First-principles data

optB88-vdW//r²SCAN+rVV10 run on NH₂/NH-terminated amorphous Si₃N₄ (4.3 NH₂/nm², 4.3 NH/nm²), reaction Ru(dmbd)(CO)3 → RuC9H10O3(NH2)* (in which the surface's Si-N bond parts, with what it took from the surface in brackets; Ru(dmbd)(CO)3 = tricarbonyl(2,3-dimethylbutadiene)ruthenium) at a full inhibitor layer of acetic acid (bound by AcOH + NH2* → C2H3O2* + NH3; 4.3 per nm²), surface cell area 1.16 nm² (remark: not checked against measurements; its edge-sharing tetrahedra may be unusually reactive; one patch of a glass that a learned potential made; the slab has a lower form) finished: transition-state energy (relative to the separated reactants) = 0.81 eV, activation barrier (from the adsorbed state) = 1.73 eV, shift of the transition-state energy by the inhibitor (inhibited less uninhibited surface, each at its best site) = -0.04 eV, reaction energy (from the separated reactants to the adsorbed products) = -0.66 eV
HSE06-D3(BJ)//r²SCAN+rVV10 run on amorphous HfO₂ with 6.7 OH/nm², reaction [C6H6N]* + Ru(EtCp)2 → EtCp* + [C6H6N]Ru(EtCp) (Ru(EtCp)2 = bis(ethylcyclopentadienyl)ruthenium) at a full inhibitor layer of aniline (bound by aniline + OH* → C6H6N* + H2O; 4.2 per nm²), surface cell area 1.19 nm² (remark: not checked against measurements; from a constrained structure, not a true saddle; one patch of a glass that a learned potential made) finished: transition-state energy (relative to the separated reactants) = 5.26 eV, activation barrier (from the adsorbed state) = 6.10 eV